First-principles data

Q: What does r2SCAN on HSE06 geometries give for a complex of carbon on the oxygen site and lanthanum on the zirconium site (C(O)–La(Zr)) in ordered Hf0.5Zr0.5O2 (Pc, No. 7) (polar orthorhombic phase, Hf and Zr in alternate (001) planes, charge 0, spin 1/2, on the O site with 1 Hf and 2 Zr at a mean 2.11 Å, about C1 symmetry, nucleus: O with 2 Hf at 2.15 to 2.18 Å and 2 Zr at 2.15 to 2.36 Å, 2.55 Å from the atom with the most spin) (remark: in a test radical the isotropic part was over 25% off the all-electron value)?
A: The ¹⁷O Fermi contact term is -20.6 MHz and the axial component of the ¹⁷O hyperfine tensor, (A∥ − A_iso)/2 is -5.44 MHz.

Q: What does r2SCAN on HSE06 geometries give for a complex of chlorine on the oxygen site and yttrium on the aluminum site (Cl(O)–Y(Al)) in corundum (alumina) (charge 0, spin 1/2, about C1 symmetry, nucleus: O with 3 Al at 1.79 to 1.90 Å and 1 Y at 2.09 Å, 2.09 Å from the atom with the most spin) (remark: this charge is never the stable one; in a test radical the isotropic part was over 25% off the all-electron value)?
A: The ¹⁷O Fermi contact term is -6.12 MHz and the axial component of the ¹⁷O hyperfine tensor, (A∥ − A_iso)/2 is -3.67 MHz.